First-principles data

Hf2VS4Te2, point defect Va_S⁰ (next to 1 Hf and 2 V) in a sheet, 27-atom cell, from the pure elements | SevenNet-l3i5 (machine-learned potential) | formation energy 1.52 eV
scheelite zirconium germanate, point defect B_Ge, 1 in 8 | r2SCAN | substitution energy 1.90 eV
L10 NiPt [P4/mmm], point defect Li_Pt, 1 in 16 | r2SCAN | substitution energy -0.15 eV
ordered CaGa0.5Al0.5 [Cmcm], point defect V_Al⁰, 32-atom cell | r2SCAN | density of states within about 0.4 eV of the Fermi level 0.559 states/eV per atom
TeSe2 [C2], 2D form, 1 layer | GW (G0W0@r²SCAN) | calculated band gap 3.36 eV
Hf4RhPd [Cmmm] | HSE06 (remark: doubtful: it includes the strain energy of another functional's geometry) | formation energy -0.64 eV per atom
Ca8Mg2In [Imm2] | r2SCAN | formation energy -0.13 eV per atom
Cs2RbKCd4Sb4 [C2/m] | HSE06 (remark: doubtful: it includes the strain energy of another functional's geometry) | energy of mixing from CsKCd2Sb2 and CsRbCd2Sb2 in the P-3m1 structure 1.394 meV/atom